Simulation summary

amorphous In-Ga-Zn oxide (In:Ga:Zn = 2:3:1), Ga atom (bonded to 4 O; 3.74 Å from the defect) at interstitial H (charge -1; as H on metal; nearest metals Ga at 1.5 Å, Ga at 2.4 Å, Ga at 2.8 Å, Ga at 3.1 Å and Ga at 3.3 Å) by r2SCAN (remark: not checked against measurements; a learned potential made the glass; usually not the lowest form at this charge; includes a lasting rearrangement of the glass; without the cell's charged background, about 0.2 eV higher per unit of positive charge; with the core hole its sign may differ) -> Ga 1s binding energy shift without final-state effects, relative to the Ga average in the defect-free film 0.34 eV, initial-state contribution to the Ga 1s binding energy shift, referenced to the same atom with no defect present 0.00 eV
CH₂OH on Rh(111) with 11.9 preadsorbed O atoms per nm², 1.01 nm² cell by rev-vdW-DF2 (remark: the layer rearranges into a higher form than its reference, and a lower one may exist) -> shortest C–Rh bond length between adsorbate and surface 2.18 Å, length of the C–H bond in the adsorbed state 1.10 Å, length of the C–O bond in the adsorbed state 1.36 Å, length of the O–H bond in the adsorbed state 0.98 Å
Co monomer on a monolayer of Zn strained pseudomorphically to Cu(100) by transition-state theory on PBEsol with r²SCAN+rVV10's prefactor (remark: not checked against measurements; the adatom is metastable, as it's lower once it enters or rearranges the surface; the adatom is partly embedded, or the surface buckles under it; the added element's arrangement is assumed; the prefactor is assumed, and may be tenfold off) -> exchange rate per path with a surface atom at 25 °C 1100 s⁻¹, exchange rate per path with a surface atom at 100 °C 90000 s⁻¹, exchange rate per path with a surface atom at 250 °C 1.3e+07 s⁻¹, exchange rate per path with a surface atom at 400 °C 2.2e+08 s⁻¹
amorphous HfO2 with 6.7 F per nm², Zn atom (bonded to 2 C, and to Hf of the surface) of intact adsorbed ZnEt2, coverage 0.84 per nm² by r²SCAN+rVV10 (remark: one small patch, and a learned potential made the glass; the surface is metastable, as it has a lower form; a bond of the surface opens) -> d_min(Zn–C) 1.95 Å, max. Zn-C bond distance 2.00 Å, Zn–Hf bond length to the surface 2.94 Å, height h above the top non-H atom of the adsorbate-free slab -0.9 Å
Al(CH3)2Cl adsorbed on Al/Sc-terminated Al3Sc(111) precovered with 10.3 Sc per nm², 1.16 nm² cell by rev-vdW-DF2 (remark: the surface itself rearranges; the program warned about an electronic state; an adsorbed state may be short-lived; it may split as it lands) -> net adsorbate charge (Bader partitioning of the electron density) -1.79 e, Δφ on adsorption -0.12 eV, highest adsorbate normal-mode frequency (harmonic approximation) 3004 cm-1
cubic ordered Ga₀.₇₅Al₀.₂₅P (space group #215), hafnium-for-gallium substitution, an ordered alloy by DD-RSH-CAM -> r_min(Hf–P), charge state q = +1 2.50 Å, magnitude of the Hf displacement from its lattice site for defect charge +1 0.02 Å, r_min(Hf–P), charge state q = 0 2.49 Å, magnitude of the Hf displacement from its lattice site for defect charge 0 0.02 Å
amorphous In-Zn-O with In:Zn = 1:2, Zn atom (bonded to 4 O; 2.27 Å from the defect) at interstitial H (charge +1; as a hydroxyl; nearest metals Zn at 2.3 Å, Zn at 2.4 Å, Zn at 2.5 Å, In at 2.6 Å and Zn at 2.7 Å) by r2SCAN (remark: not checked against measurements; a learned potential made the glass; includes a lasting rearrangement of the glass; without the cell's charged background, about 0.2 eV higher per unit of positive charge; with the core hole its sign may differ) -> Zn 1s binding energy shift without final-state effects, relative to the Zn average in the defect-free film 0.17 eV, initial-state contribution to the Zn 1s binding energy shift, referenced to the same atom with no defect present -0.05 eV
rutile germanium(IV) oxide, magnesium interstitial, charge +2, no free-carrier scattering, 1e20 defects/cm³, 300 K, relaxation-time approximation by HSE06 (partly with r²SCAN force constants) + T-matrix and Boltzmann transport (remark: the same calculation in r2SCAN missed its lab check on dopants that give free carriers; the defect's scattering is probably a little low) -> 50% accumulation frequency of the lattice thermal conductivity 3.5 THz, MFP below which phonons contribute 50% of the lattice thermal conductivity 55 nm
siloxane-terminated α-quartz SiO₂(0001), bare, etch step (*O)SiF3 + HF(g) → *OH + SiF4(g) (HF breaking the last Si-O back bond; once the site has reacted with 3 HF), 1.44 nm² cell by transition-state theory on r²SCAN+rVV10 (remark: this method missed its lab check on barriers) -> log10 reaction rate (s⁻¹ per free site, from gas, 1 Torr, 25 °C) -8.2, log10 reaction rate (s⁻¹ per free site, from gas, 1 Torr, 250 °C) -3.8, log10 reaction rate (s⁻¹ per free site, from gas, 1 Torr, 600 °C) -1.4, base-10 logarithm of the first-order rate constant in s⁻¹ for reaction of the adsorbed reactant at 25 °C -2.6, base-10 logarithm of the first-order rate constant in s⁻¹ for reaction of the adsorbed reactant at 250 °C 3.7, base-10 logarithm of the first-order rate constant in s⁻¹ for reaction of the adsorbed reactant at 600 °C 7.1
single Rh adatom at a square-microfacet (A-type) step on the Re(0001) surface by r²SCAN+rVV10 (remark: this method missed its lab check on barriers) -> migration barrier on the upper terrace, by hopping 0.553 eV, energy barrier for hops parallel to the step, at its lower edge 1.148 eV, barrier for adatom descent by rolling over the step edge, from the upper-edge site 0.887 eV, Ehrlich–Schwöbel barrier via hopping (saddle-point energy at the step minus that on the terrace) 0.145 eV, activation energy for step descent via the exchange mechanism, starting at the upper edge 0.782 eV, ES barrier for descent by exchange, E_saddle(step) − E_saddle(terrace) 0.040 eV
(CH₃)₃CNH₂(ads) → CH₃C(CH₂)(CH₃)NH₂(ads) + H(ads) on Ru(0001) at a CH₂CHCHCH₂ precoverage of 2.0 nm⁻², 1.02 nm² cell by optB88-vdW//rev-vdW-DF2 (remark: the same calculation in rev-vdW-DF2 missed its lab check on clean surfaces' barriers; any barrier to entering the layer is left out) -> ETS relative to the gas-phase reactant -0.29 eV
cubic ordered InAs₀.₂₅P₀.₇₅ (space group #215), iron interstitial, an ordered alloy by HSE06 (remark: a lower state may be missing; a further charge may be stable; this method missed its lab check) -> q_max (stable charge states) 2 e, lowest stable charge state q 0.00 e
amorphous Si2N2O with 1.7 NH2, 3.4 OH and 3.4 NH per nm², etch step (*N)(*O)2Si(OH) + H2O(g) + H2O(g) → (*N)(*O)Si(OH)2 + *OH + H2O(g) (H2O breaking the Si-O back bond, with a second H2O as the proton's relay), at the Si that starts bonded to O at 1.62, O at 1.63, O at 1.63 and N at 1.71 Å, whose 1.63 Å bond breaks, 1.18 nm² cell by transition-state theory on rev-vdW-DF2//r²SCAN+rVV10 (remark: r2SCAN+rVV10 missed its lab check on barriers; its edge-sharing tetrahedra may be unusually reactive; one patch of a glass that a learned potential made; one site of one small amorphous model; the products lie above the transition state; the surface is metastable, as it has a lower form) -> base-10 logarithm of the first-order rate constant in s⁻¹ for reaction of the adsorbed reactant at 25 °C -6.8, base-10 logarithm of the first-order rate constant in s⁻¹ for reaction of the adsorbed reactant at 250 °C 0.8, base-10 logarithm of the first-order rate constant in s⁻¹ for reaction of the adsorbed reactant at 600 °C 4.8
gas-phase ion-pair formation e⁻ + Sb(SiMe3)Cl2 → Sb(SiMe3)Cl⁺ (rearranged) + Cl⁻ + e⁻ by ωB97M-V//ωB97X-D3(BJ) (remark: not checked against measurements) -> thermochemical reaction threshold ΔE(0 K) 6.99 eV
c-CeO₂(111) (fluorite, Fm-3m, free-standing slab, 5 cation layers), with 1 × (3 O replaced by 2 N) on each face per 51 Å² cell by r²SCAN+rVV10 (remark: not checked against measurements) -> E_surf (mean of both faces, relative to the crystal and free NH3 and H2O at 0 K) 2.87 J/m^2, energy relative to the bulk cubic (fluorite, Fm-3m) phase and free NH3 and H2O at 0 K 913.3 meV per cation, energy of the substituted film plus released H₂O minus that of the bare film plus consumed NH₃, per 3 O replaced by 2 N 5.774 eV, magnitude of the vacuum potential step across the slab 0.00 eV, Δ(E_vac − E_VBM) relative to the bare film (bulk VBM, mean of the two faces) -0.95 eV
clean (110) surface of GaAs, Hf atom (bonded to 3 N and 5 C) of intact adsorbed HfCp(NMe2)3, coverage 0.74 per nm² by PBEsol ΔSCF on r²SCAN+rVV10 geometries (remark: its lab check passed, but had no case like this; its calibration, in a metal, may not carry over; less sure for a transition metal in a compound) -> Hf 4f7/2 binding energy (referenced to the vacuum level of the adsorbate-free surface, calibrated to one measured line) 20.76 eV
gaseous NbO(OMe), name: methoxooxoniobium by binary-encounter-Bethe (BEB) theory on G0W0 levels//ωB97X-D3(BJ) (remark: not checked against measurements) -> maximum total ionisation cross section by electron impact 12.2 Å², electron energy E_max at peak ionization cross section 77 eV
nitrided SiO₂ layer on (112̄0)-oriented 4H-SiC, Si atom (bonded to 1 H at 1.74 Å and 4 C at 1.89 to 1.97 Å; bonded to the added H; 3.7 Å into the 4H-SiC from the interface) at interstitial H (charge -1; 3.7 Å into the 4H-SiC from the interface) in a stack by PBEsol ΔSCF on HSE06 geometries (remark: atoms' shifts narrowly missed their lab check; one small model of the interface; the frozen core made Si's shifts 12% too large in test molecules) -> EB(Si 2p) − ⟨EB⟩(Si 2p inside defect-free 4H-SiC) -0.46 eV, initial-state contribution to the Si 2p core-level shift relative to the mean line position inside defect-free 4H-SiC -0.40 eV, screening contribution to the Si 2p binding-energy shift, referenced to the average peak position inside the 4H-SiC without the defect -0.06 eV
amorphous 5:1:6 indium-gallium-zinc oxide, O atom (of a hydroxyl; neighbours In at 2.18 Å (which has 5 O), In at 2.26 Å (6 O), In at 2.26 Å (6 O); H at 1.032 Å; 1.03 Å from the defect) at interstitial H (charge +1; as a hydroxyl; nearest metals In at 2.4 Å, Zn at 2.5 Å, In at 2.6 Å, In at 2.7 Å and In at 3.0 Å) by LAK on r²SCAN geometries (remark: such values missed their lab check; a learned potential made the glass) -> ¹⁷O QCC (C_Q) 4.42 MHz, EFG asymmetry parameter η 0.63
sapphire (aluminum(III) oxide), yttrium–yttrium complex (Y_Al–Y_Al), charge +1, spin 1/2, about C1 symmetry, nucleus: Al with 6 O at 1.80 to 2.01 Å, 1.97 Å from the atom with the most spin by PBEsol on HSE06 geometries (remark: the isotropic part lacks core polarization) -> a_iso(²⁷Al) -12.4 MHz, axial part b of the aluminum-27 hyperfine interaction (A∥ = A_iso + 2b) -0.52 MHz
reaction Ir(C2H4)2(Cp)* → Ir(cyclo[CCHCHCHCH])(C2H4)2* + H* on Ir(211) precovered with 5.5 H per nm², 1.82 nm² cell by harmonic transition-state theory on rev-vdW-DF2 (remark: this method missed its lab check on clean surfaces' barriers; an adsorbate's ring lies on the surface, and has nearly left its metal; the barrier may be far too high, as the path may not begin at the reactant's lowest pose; may be too fast, as any rise to the separated fragments isn't counted) -> log10(k1/s⁻¹), forward step, T = 200 °C 3.0, log10(k1/s⁻¹), forward step, T = 300 °C 4.6, log10(k1/s⁻¹), forward step, T = 400 °C 5.7
ZrB2 (space group P6/mmm), Sn migration by the interstitial mechanism by PBEsol on r²SCAN geometries (remark: not checked against measurements; may not be converged with the cell's size; a lower path may be missing) -> transition-state solution energy of Sn, highest saddle, vs. elemental bulk Sn 15.69 eV
aqueous oxidation of the Ge-Si bond of Ge(OH)2-Si on an edge of a ten-atom cage cut from silicon and capped with H, as on a (100) face, with Si elsewhere (a cluster model of SiGe) by peracetic acid, 3 further explicit waters, etchant at 1 mol/L, multistep oxidation by ωB97M-V/C-PCM//B3LYP-D4 (remark: this method missed its lab check; ωB97M-V's barriers for Ge and SiGe are far above those from measured etch rates) -> maximum Gibbs energy rise from the reactants or any minimum to a later transition state at 25 °C 104.7 kJ mol⁻¹, log10 of the Eyring rate constant per bond (s⁻¹) at 25 °C and 1 M etchant -5.5
amorphous Ga-Zn-O with Ga:Zn = 2:1, Ga atom (bonded to 4 O; 2.34 Å from the defect) at interstitial H (charge -1; as H on metal; nearest metals Ga at 1.6 Å, Zn at 2.1 Å, Ga at 2.3 Å, Ga at 2.9 Å and Ga at 3.1 Å) by r2SCAN (remark: not checked against measurements; a learned potential made the glass; usually not the lowest form at this charge; includes a lasting rearrangement of the glass; without the cell's charged background, about 0.2 eV higher per unit of positive charge; with the core hole its sign may differ) -> Ga 1s binding energy shift without final-state effects, relative to the Ga average in the defect-free film -0.10 eV, initial-state contribution to the Ga 1s binding energy shift, referenced to the same atom with no defect present 0.05 eV